First-principles data

compound; case; functional; remark; result
CH3C(C)CHC(C)CH3* dissociation to CH3C(C)CHC(C)CH2* + H* at the (0001) surface of ruthenium; -; optB88-vdW//rev-vdW-DF2; the same calculation in rev-vdW-DF2 missed its lab check; activation barrier from the adsorbed reactant 1.13 eV
the reaction MoOF* → MoF* + O* on Mo(110) precovered with 8.9 C per nm²; 1.12 nm² cell; r²SCAN+rVV10//rev-vdW-DF2; "the same calculation in rev-vdW-DF2 missed its lab check on clean surfaces' barriers; the surface itself rearranges; the layer rearranges into a higher form than its reference, and a lower one may exist; an adsorbed state may be short-lived; the layer has a lower arrangement that the search missed; may include a further rebuilding of the surface"; activation barrier from the adsorbed reactant 0.29 eV
surface reaction SiN(C(CH3)(NCH3))(CH3)(ads) → Me-amd(ads) + Si(ads) on Ir(111); Me-amd: N,N'-dimethylacetamidinate; rev-vdW-DF2; this method missed its lab check; activation barrier from the adsorbed reactant 0.10 eV
surface reaction EtCpH(ads) → EtCp(ads) + H(ads) on Rh(211); EtCpH: 1-ethylcyclopentadiene; rev-vdW-DF2; this method missed its lab check; "activation barrier from the adsorbed reactant 0.55 eV; energy of the transition state relative to the gas-phase reactant -2.41 eV"
AlH(CH3)2* dissociation to Al(CH3)2* and H* on the Al/Sc-terminated Al3Sc(111) surface at a preadsorbed Al coverage of 16.4 nm⁻²; 1.16 nm² cell; optB88-vdW//rev-vdW-DF2; "the same calculation in rev-vdW-DF2 missed its lab check on clean surfaces' barriers; the surface itself rearranges; the layer rearranges into a lower form than its reference; an adsorbed state may be short-lived; the barrier may be too high, as the path starts above the reactants' lowest state; counts from the reactant's rearranged layer"; "activation barrier from the adsorbed reactant 0.49 eV; reverse activation barrier from the separately adsorbed products 0.30 eV"
CHCO* dissociation to CHC* + O* at the (111) surface of nickel; -; r²SCAN+rVV10//rev-vdW-DF2; the same calculation in rev-vdW-DF2 missed its lab check; activation barrier from the adsorbed reactant 1.78 eV
reaction MoH2(Cp)* → MoH(Cp)* + H* on Si-terminated hexagonal MoSi2(10-11); -; optB88-vdW//rev-vdW-DF2; the same calculation in rev-vdW-DF2 missed its lab check; activation barrier from the adsorbed reactant 0.23 eV
reaction cyclo[C(CH2CH3)(SiH3)CHCHCHCH]* → cyclo[C(CH2CH3)(SiH2)CHCHCHCH]* + H* on Ni/Si-terminated NiSi(010) (axes b < a < c); -; RPBE//rev-vdW-DF2; -; "activation barrier from the adsorbed reactant 0.08 eV; energy of the transition state relative to the gas-phase reactant -0.83 eV"